Simulation summary

r2SCAN+rVV10 predicts that the band of the antisymmetric C-H stretch of CH3 bonded to Si (6 modes per cell) at the reacting site before the step O-SiMe3* + ZrCl4 → O-ZrCl3* + SiMe3Cl (earlier: SiMe3(NMe2) binds at O-H and loses NMe2 as HNMe2) on OH-terminated α-cristobalite SiO₂(101) with 4.9 single Si-OH groups per nm² (1.6 nm² cell) (remark: such values missed their lab check in r2SCAN+rVV10) has a harmonic wavenumber of the band's lowest mode of 3089 cm-1, a harmonic wavenumber of the band's highest mode of 3098 cm-1, a harmonic wavenumber (as seen by a field normal to the surface) of 3097 cm-1 and a harmonic wavenumber (as seen by a field parallel to the surface) of 3091 cm-1.
HSE06 predicts that an N vacancy with added H near the interface of Si3N4 on the polar faces of Al0.25Ga0.75N (1.4 Å into the Al0.25Ga0.75N from interface 1, the metal face, (0001), of Al0.25Ga0.75N against Si3N4) (remark: one site in one model; the passivant doesn't stay bonded at the defect; its depth differs with its charge) has a net spin moment (charge state +1) of 1 μB, a length of the H atom's shortest bond, to N (charge state +1) of 1.023 Å, an intrinsic atomic orbital (IAO) charge of the H atom (charge state +1) of 0.31 e and a largest Hirshfeld spin of one atom, on Ga (charge state +1) of 0.28 μB.
transition-state theory with Eckart tunneling on r2SCAN-D4//ωB97X-D3(BJ) predicts that the gas-phase reaction Hf(N(CH3)2)3Cp + SiH(NH2)3 → HfH(N(CH3)2)3 + Si(NH2)3(cyclo[CHCHCHCHCH]) (second reactant: a molecular model of a hydride on nitride; surface modeled: silicon nitride) (remark: not checked against measurements; another of the model's groups binds in the highest saddle, which may lie too low) has a log10 of the rate constant in cm³ molecule⁻¹ s⁻¹ (100 °C, high-pressure limit) of -34.1, a log10 of the rate constant in cm³ molecule⁻¹ s⁻¹ (200 °C, high-pressure limit) of -30.6, a log10 of the rate constant in cm³ molecule⁻¹ s⁻¹ (300 °C, high-pressure limit) of -28.2 and a log10 of the rate constant in cm³ molecule⁻¹ s⁻¹ (400 °C, high-pressure limit) of -26.5.
harmonic transition-state theory on optB88-vdW//rev-vdW-DF2 predicts that the reaction RuCp2* → Ru(Cp)* + (Cp)* on Ru(10-15) precovered with 8.9 O per nm² (1.69 nm² cell) (remark: the same calculation in rev-vdW-DF2 missed its lab check on clean surfaces' barriers; the layer rearranges into a higher form than its reference, and a lower one may exist; an adsorbate's ring lies on the surface, and has nearly left its metal; the layer has a lower arrangement that the search missed; the search may have missed a lower arrangement of the layer; may be too fast, as any rise to the separated fragments isn't counted) has a log10 of the forward rate constant in s⁻¹ (200 °C) of 9.9, a log10 of the forward rate constant in s⁻¹ (300 °C) of 10.6 and a log10 of the forward rate constant in s⁻¹ (400 °C) of 11.1.
HSE06 gives a substitutional zinc impurity at the silicon site (Zn_Si) in zinc blende SiGe in No. 216 (an ordered alloy, charge 0, spin 1, about C3v symmetry, nucleus: Si with 4 Ge at 2.39 to 2.41 Å, 4.68 Å from the atom with the most spin, mean of 3 alike) (remark: probably depends on the cell's size; the isotropic part lacks core polarization) an isotropic ²⁹Si hyperfine coupling a of -1.26 MHz and an axial ²⁹Si hyperfine coupling b (A∥ = a + 2b) of -1.15 MHz.
DD-PBE0 on HSE06 geometries gives a tungsten substitutional (W_C) in cubic diamond (C) (charge -1, spin 1/2, about D2d symmetry, nucleus: C with 4 C at 1.50 to 1.56 Å, 2.58 Å from the atom with the most spin, mean of 4 alike) an isotropic ¹³C hyperfine coupling a of 56.9 MHz, an axial ¹³C hyperfine coupling b (A∥ = a + 2b) of 2.28 MHz and a net spin on the atom (in its Voronoi cell) of 0.024 electrons.
r2SCAN predicts that interstitial hydrogen (Hᵢ) in wurtzite BeO in No. 186 (net spin 1 μB at charge 0 and 0 μB at charge -1) (remark: one charge is never the lowest (negative U); such values missed their lab check) has a relaxation energy (charge 0, from the geometry of charge -1) of 2.29 eV, a Huang Rhys factor (charge 0, from the geometry of charge -1) of 24, an effective phonon energy (charge 0, along the 0/-1 configuration coordinate) of 91 meV, a relaxation energy (charge -1, from the geometry of charge 0) of 2.48 eV, a Huang Rhys factor (charge -1, from the geometry of charge 0) of 24 and an effective phonon energy (charge -1, along the 0/-1 configuration coordinate) of 98 meV.
HSE06 gives Al on Si's site next to F on O's site in HfSiO4 in I41/amd (in its lowest form at each charge) (remark: the supercell may bias an open shell's anisotropy; not checked against measurements) a transition level above the valence band top at a hydrostatic volume change of -1.5% (+1/0) of 0.194 eV, a transition level above the valence band top at a hydrostatic volume change of +1.5% (+1/0) of 0.227 eV, a transition level above the valence band top at -2% biaxial strain in the (001) plane (+1/0) of 0.181 eV, a transition level above the valence band top at +2% biaxial strain in the (001) plane (+1/0) of 0.228 eV, a transition level above the valence band top at -1% strain under uniaxial stress along [100] in the most favourable orientation (+1/0) of 0.178 eV and a transition level above the valence band top at +1% strain under uniaxial stress along [100] in the most favourable orientation (+1/0) of 0.192 eV.
B3LYP-D4/C-PCM predicts that the second transition state in the aqueous cleavage of the Zr-N bond of ZrF3-NH2 (a cluster model of the oxidised surface of a nitride of Zr) by HF2⁻ (3 further explicit waters, etchant at 1 mol/L, a path on which the metal first binds the new group; at this point: Zr-F forms) has a Zr-N distance (bond to the leaving group) of 2.371 Å, a magnitude of the imaginary frequency of 113 cm-1, a Zr-F distance (forming bond) of 2.951 Å and an angle between the forming bond and the bond to the leaving group of 64 degrees.
r2SCAN+rVV10 predicts that one Ar atom in amorphous Ta₃N₅ network (remark: not checked against measurements; a learned potential made the glass; in some cells counted from a lower form of the glass) has a solution energy at the lowest site (from the free gas, negative if bound, median over 5 cells) of 1.40 eV and a solution energy at the lowest site with zero-point energy (from the free gas, negative if bound, median over 5 cells) of 1.43 eV.
ωB97M-V/C-PCM//B3LYP-D4 gives HF₂⁻ attack cleaving the Si–O bond of Si(CH₃)₂–O in the cyclic cluster Si(CH₃)₂O(SiH₂O) modelling a low-k organosilicate, in aqueous solution (3 further explicit waters, etchant at 1 mol/L, associative path) (remark: this method missed its lab check) a Gibbs energy barrier at 25 °C (largest rise from the reactants or any minimum reached first) of 36.1 kJ/mol and a log10 of the Eyring rate per bond in s⁻¹ (25 °C, 1 mol/L of etchant) of 6.5.
rev-vdW-DF2 gives SiH₂CH₃/PtSi(011) (b < a < c setting, Si-terminated) with 17.7 Pt/nm² preadsorbed (1.58 nm² cell) (remark: an adsorbed state may be short-lived) a shortest bond from adsorbate Si to surface Pt of 2.39 Å, a shortest bond from adsorbate H to surface Pt of 1.79 Å, a C-H bond length within the adsorbate of 1.10 Å, a C-Si bond length within the adsorbate of 1.88 Å and a longest Si-H bond length within the adsorbate of 1.72 Å.
r2SCAN predicts that B_Ga substitutional defect at a 30° Shockley partial with Sb core in GaSb (gallium antimonide) in No. 216 (Burgers vector 1/6⟨112⟩, line along ⟨110⟩, glide plane (111), core structure: glide set, with its core atoms paired along the line, one defect per 17.3 Å of line) (remark: this method missed its lab check in Si) has a binding energy to the dislocation (positive if they attract, charge 0) of 0.25 eV.
r2SCAN+rVV10 predicts that one CO2 molecule on free-standing monolayer h-BN with a 13-atom hole (the three rings about one B) whose 9 rim atoms each carry one H (at the transition state for passing through) has a distance of its centre of mass from the sheet's mid-plane of 0.09 Å, a lateral distance of its centre of mass from the defect's centre of 0.23 Å, an acute angle between the molecule's axis and the sheet's normal of 30 degrees, a Bader charge of the molecule of -0.01 e, a shortest distance from the molecule's O to the sheet's H of 2.38 Å and a shortest distance from the molecule's C to the sheet's H of 2.84 Å.
r2SCAN predicts that the vacancy-tantalum pair (V_Nb–Ta_Nb) in body-centered cubic Nb (in the lowest form on its migration path) (remark: the same calculation in PBEsol missed its lab check) has a lowest principal value of the elastic dipole (positive if it expands the crystal) of -9.1 eV, a middle principal value of the elastic dipole (positive if it expands the crystal) of -8.3 eV and a highest principal value of the elastic dipole (positive if it expands the crystal) of -7.9 eV.
r2SCAN with a full core hole gives an O atom (of a hydroxyl; neighbours Zn at 2.01 Å (which has 4 O), Zn at 2.06 Å (4 O), Zn at 2.10 Å (4 O); H at 0.968 Å; 0.97 Å from the defect) at interstitial H (charge +1; as a hydroxyl; nearest metals Zn at 2.6 Å, Zn at 2.6 Å, Zn at 2.7 Å, Zn at 3.1 Å and Ga at 3.4 Å) in amorphous gallium-zinc oxide (1:5 Ga:Zn) (remark: such values missed their lab check; a learned potential made the glass; includes a lasting rearrangement of the glass) a shift of the onset of the O K-edge absorption (relative to the same atom without the defect) of 1.86 eV and a shift of the centroid of the O K-edge absorption (relative to the same atom without the defect) of 0.65 eV.
r2SCAN molecular dynamics gives the Ga primary knock-on atom (PKA) in GaP (gallium phosphide) in No. 216 (bonded to 4 P, 144-atom cell at 0 K, kicked along [0.27 -0.77 1], 48° from pointing at a bonded neighbour, on a line that passes 0.9 Å from the Ga atom 3.8 Å ahead, one trajectory after a recoil of 13.1 eV) a kinetic energy of the struck atom (at 6.77 fs) of 12.36 eV, a kinetic energy of the struck atom (at 8.69 fs) of 11.94 eV, a kinetic energy of the struck atom (at 12.65 fs) of 10.94 eV, a kinetic energy of the struck atom (at 18.93 fs) of 9.50 eV, a kinetic energy of the struck atom (at 25.66 fs) of 8.36 eV and a kinetic energy of the struck atom (at 40.69 fs) of 5.68 eV.
LAK on r2SCAN geometries gives the 108 O atoms in amorphous In-Ga oxide (In:Ga = 1:5) (defect-free, quenched sample 8) (remark: such values missed their lab check; a learned potential made the glass) a mean size of the quadrupole coupling C_Q of ¹⁷O (over all) of 4.60 MHz, a mean size of the quadrupole coupling C_Q of ¹⁷O (over the 94 bonded to 3 metals) of 4.87 MHz and a mean size of the quadrupole coupling C_Q of ¹⁷O (over the 12 bonded to 4 metals) of 2.39 MHz.
HSE06-D3(BJ)//r2SCAN+rVV10 predicts that the ligand transfer F* + Zn(C2H5)2 → C2H5* + ZnF(C2H5), which hands C2H5 to a top Al atom (originally bonded to 3 O and 3 F) on fluorinated α-Al2O3(0001), with 15.3 F per nm² (1.37 nm² cell) (remark: not checked against measurements) has an adsorption energy before reaction (negative if bound) of -0.51 eV, a reaction energy (from the separated reactants to the separated products) of 1.83 eV, a reaction energy (from the separated reactants to the adsorbed products, before desorption) of 0.99 eV and a desorption energy of the gaseous product of 0.84 eV.
rev-vdW-DF2 gives Sc(N(CH3)2)3 adsorbed on Al/Sc-terminated Al3Sc(111) precovered with 10.3 Sc per nm² (2.03 nm² cell) a net Bader charge on the adsorbate of -0.86 e, a work function change on adsorption of -0.62 eV and a highest harmonic wavenumber of the adsorbate of 2978 cm-1.
r2SCAN gives N_O defect near the interface between amorphous HfO₂ and the amorphous InGaZn₄O₇ beneath it (0.8 Å into the amorphous InGaZn4O7 from interface 2, at a site bonded to 1 Hf + 1 In + 2 Zn) (remark: one site in one model; one charge is only metastable; the glass itself may hold the carrier; includes a wider rearrangement of the stack; not converged with the cell's size; the same calculation in HSE06 missed its lab check) a transition level above valence band of amorphous InGaZn4O7 (+4/+3) of 1.37 eV and a transition level above valence band of amorphous InGaZn4O7 (+2/+1) of 1.41 eV.
PBEsol on r2SCAN geometries predicts that tantalum diffusion via vacancies in IrSi (iridium silicide) in No. 62 (on Ir's site, paired with a vacancy of Ir, axes b < a < c) (remark: not checked against measurements; an upper bound; activation energies built on it missed their lab check) has a migration barrier (along [010]) of 3.34 eV, a upper bound on the migration barrier (within the (100) plane) of 3.72 eV, a upper bound on the migration barrier (in all three dimensions) of 3.78 eV and a top of the highest hop in which the guest moves (above the lowest guest-vacancy pair) of 3.34 eV.
rev-vdW-DF2 gives the reaction IrCp(CO)2* + O* → IrCp(CO)* + CO2* on Ir(100) (remark: this method puts whole depositions too far uphill; an adsorbate's ring lies on the surface, and has nearly left its metal) a reaction energy (each species adsorbed separately) of 0.45 eV.
r2SCAN+rVV10 gives a single Mg_ad on TiN(111) + 1 ML O (adlayer at the next N lattice positions) (remark: this method missed its lab check on metal adatoms; an idealized termination) an adsorption energy from the free atom (negative if bound) of -2.765 eV.